single O atom inserted into amorphous Ru37Ta37N26, mean over cells, most stable site half filled in equilibrium with ideal triplet O2 gas / PBEsol on rescaled r²SCAN geometries (remark: not checked against measurements; a learned potential made the glass) / log₁₀[p_gas(25 °C)/bar] -101.8 / log₁₀[p_gas(100 °C)/bar] -79.4 / log₁₀[p_gas(400 °C)/bar] -39.8
single H atom inserted into amorphous Pd80Si20, mean over cells, most stable site half filled in equilibrium with ideal H2 gas / DFT (r2SCAN) (remark: this method missed its lab check on diffusion barriers; a learned potential made the glass) / log₁₀[p_gas(25 °C)/bar] 0.1 / log₁₀[p_gas(100 °C)/bar] 1.3 / log₁₀[p_gas(400 °C)/bar] 3.4
single F atom inserted into amorphous WN, mean over cells, most stable site half filled in equilibrium with ideal F2 gas / PBEsol on rescaled r²SCAN geometries (remark: not checked against measurements; a cell of the glass isn't fully settled; a learned potential made the glass) / log₁₀[p_gas(25 °C)/bar] -75.5 / log₁₀[p_gas(100 °C)/bar] -58.5 / log₁₀[p_gas(400 °C)/bar] -28.5
single Cl atom inserted into amorphous MoN, mean over cells, most stable site half filled in equilibrium with ideal Cl2 gas / RPBE on rescaled r²SCAN geometries (remark: not checked against measurements; a site's energy may be too low, if the glass itself settled; a most stable site has a host atom moved to another place, and a lower one may have been missed; the glass itself settled at a site, which makes this unsure; a learned potential made the glass) / log₁₀[p_gas(25 °C)/bar] 6.2 / log₁₀[p_gas(100 °C)/bar] 6.8 / log₁₀[p_gas(400 °C)/bar] 7.8
single H atom inserted into amorphous Ni50Zr50, mean over cells, most stable site half filled in equilibrium with ideal H2 gas / RPBE on rescaled r²SCAN geometries (remark: the same calculation in r2SCAN missed its lab check on diffusion barriers; the glass itself settled at a site, which makes this unsure; a learned potential made the glass) / log₁₀[p_gas(25 °C)/bar] -14.6 / log₁₀[p_gas(100 °C)/bar] -10.3 / log₁₀[p_gas(400 °C)/bar] -2.6
single F atom inserted into amorphous TiSi, mean over cells, most stable site half filled in equilibrium with ideal F2 gas / DFT (r2SCAN) (remark: not checked against measurements; a site's energy may be too low, if the glass itself settled; a most stable site has a host atom moved to another place, and a lower one may have been missed; a learned potential made the glass) / log₁₀[p_gas(25 °C)/bar] -102.5 / log₁₀[p_gas(100 °C)/bar] -80.1 / log₁₀[p_gas(400 °C)/bar] -40.6
single O atom inserted into amorphous Ru70Ta30, mean over cells, most stable site half filled in equilibrium with ideal triplet O2 gas / RPBE on rescaled r²SCAN geometries (remark: not checked against measurements; a most stable site has a host atom moved to another place, and a lower one may have been missed; a learned potential made the glass) / log₁₀[p_gas(25 °C)/bar] -61.8 / log₁₀[p_gas(100 °C)/bar] -47.5 / log₁₀[p_gas(400 °C)/bar] -22.3
single O atom inserted into amorphous Ir45Ta55, mean over cells, most stable site half filled in equilibrium with ideal triplet O2 gas / DFT (r2SCAN) (remark: not checked against measurements; a site's energy may be too low, if the glass itself settled; a learned potential made the glass) / log₁₀[p_gas(25 °C)/bar] -115.8 / log₁₀[p_gas(100 °C)/bar] -90.6 / log₁₀[p_gas(400 °C)/bar] -46.0
single O atom inserted into amorphous MoN, mean over cells, most stable site half filled in equilibrium with ideal triplet O2 gas / RPBE on rescaled r²SCAN geometries (remark: not checked against measurements; a most stable site has a host atom moved to another place, and a lower one may have been missed; a learned potential made the glass) / log₁₀[p_gas(25 °C)/bar] -70.4 / log₁₀[p_gas(100 °C)/bar] -54.3 / log₁₀[p_gas(400 °C)/bar] -26.0
an extra O atom in amorphous Ta2N, mean over cells, most stable site half filled in equilibrium with ideal triplet O2 gas / PBEsol on rescaled r²SCAN geometries (remark: not checked against measurements; the glass itself settled at a site, which makes this unsure; a most stable site has a host atom moved to another place, and a lower one may have been missed; a learned potential made the glass) / log₁₀[p_gas(25 °C)/bar] -126.6 / log₁₀[p_gas(100 °C)/bar] -99.3 / log₁₀[p_gas(400 °C)/bar] -50.9
single F atom inserted into amorphous Ta2N, mean over cells, most stable site half filled in equilibrium with ideal F2 gas / RPBE on rescaled r²SCAN geometries (remark: not checked against measurements; a cell of the glass isn't fully settled; a most stable site has a host atom moved to another place, and a lower one may have been missed; a learned potential made the glass) / log₁₀[p_gas(25 °C)/bar] -100.7 / log₁₀[p_gas(100 °C)/bar] -78.7 / log₁₀[p_gas(400 °C)/bar] -39.9
single O atom inserted into amorphous W2C, mean over cells, most stable site half filled in equilibrium with ideal triplet O2 gas / PBEsol on rescaled r²SCAN geometries (remark: not checked against measurements; a learned potential made the glass) / log₁₀[p_gas(25 °C)/bar] -61.2 / log₁₀[p_gas(100 °C)/bar] -46.9 / log₁₀[p_gas(400 °C)/bar] -21.7